Simulation summary

Q: What does PBEsol give for the (001) surface of rock-salt TiN (Fm-3m) (12.6 Å film)?
A: The mean distance to the closest neighbouring atom is 2.056 Å, the z_max − z_min of the slab's atomic positions is 10.63 Å and the minimum distance between any two atoms is 1.968 Å.